Computed values

compound & symmetry & theory & magnetization M [μB/atom] \\
\hline
K3SbTe3 & P213 & HSEsol & 0.00 \\